Computed values

According to PBE+D3(BJ), K2SeBr3Cl3 (R-3m) (remark: doubtful) has an electron band mass of 0.43 m0.
At the PBE+D3(BJ) level, ordered SbCl1.5I1.5 (P31m) shows an electron band mass of 0.47 m0.
At the r2SCAN+D3(BJ)-ATM level, K2La2ZrSn3O12 (I4mm) shows an electron band mass of 0.42 m0.
According to GGA-PBE, AsBi6Cl2O8PSb2 (P1) has an electron band mass of 0.35 m0.
At the PBE+D3(BJ) level, ClFK2 (Pma2) shows an electron band mass of 0.51 m0.
According to PBEsol+U, MgO6PV (Cm) (remark: doubtful) has an electron band mass of 2.59 m0.
At the PBE+D3(BJ) level, an ultrathin sheet of ordered W0.5Mo0.5Se2 (Pmma) (4 ML) (remark: doubtful) shows an electron band mass of 0.70 m0.
At the PBE+D3(BJ) level, Ga6SSe3Te2 (P321) shows an electron band mass of 0.11 m0.
At the PW91 level, Pb3STe2 (I4/mmm) (remark: doubtful: the gap is so narrow that the bands may be inverted) shows an electron band mass of 0.15 m0.
At the r2SCAN+D3(BJ) level, ordered MoS1.5Te0.5 (Cm) shows an electron band mass of 0.61 m0.
According to PBEsol+D3(BJ), Zn4TeSe2S (P-42m) has an electron band mass of 0.12 m0.
At the GGA-PBE level, an ultrathin sheet of HgS2SbSe shows an electron band mass of 0.33 m0.
According to DFT-LDA, an ultrathin sheet of Sb2Te3 (Pnma) (1-layer) has an electron band mass of 0.12 m0.
At the PBE+D3(BJ) level, an ultrathin sheet of ordered WS1.5Se0.5 (Pmn2_1) (1-layer) (remark: doubtful) shows an electron band mass of 0.42 m0.
According to revTPSS, a sheet of Zr2SSe3 (Cm) (2 layers) (remark: doubtful) has an electron band mass of 0.43 m0.
According to non-SCC DFTB+LJ (tight binding), an ultrathin sheet of 3R-MoS2 (4 ML) has an electron band mass of 0.60 m0.
At the GGA-PBEsol level, BaO6PbS2 (P2_1/m) shows an electron band mass of 1.32 m0.
According to r2SCAN+rVV10, CdO2Pb (P4mm) has an electron band mass of 0.35 m0.
At the GGA-PBEsol level, Al3GaSb2As2 (Cmm2) (remark: doubtful) shows an electron band mass of 0.12 m0.
At the GGA-PBEsol level, GeIn2O7Si (Cm) shows an electron band mass of 0.29 m0.
At the GLLB-SC level, Cd4ZnS3Se2 (Imm2) shows an electron band mass of 0.14 m0.
According to PBE+D4, K5BaSrSb3 (I-4m2) has an electron band mass of 0.16 m0.
According to GGA-PBEsol, Si3Ge3N8 (C2) has an electron band mass of 0.37 m0.
At the rev-vdW-DF2 level, an ultrathin sheet of ordered Sb2S0.5Se1.5Te (Cm) (1-layer) (remark: doubtful) shows an electron band mass of 0.11 m0.